Computed values

Calculations on an O atom (neighbours Ga at 1.88 Å (which has 5 O), Zn at 2.10 Å (5 O), In at 2.14 Å (5 O), In at 2.35 Å (5 O); 2.62 Å from the defect) at an O vacancy (charge 0; the missing O was bonded to 3 In and 1 Zn; nearest metals Zn at 1.6 Å, In at 2.0 Å, In at 2.3 Å, In at 2.5 Å and Zn at 3.0 Å) in am-InGaZnO₄ with LAK with a full core hole on r²SCAN geometries (remark: such values missed their lab check; a learned potential made the glass) yield an E_onset(with defect) − E_onset(without defect) for the same atom's O K-edge absorption of -0.74 eV and a shift of the intensity-weighted mean energy of the O K-edge absorption vs. the same atom with the defect absent of 0.05 eV.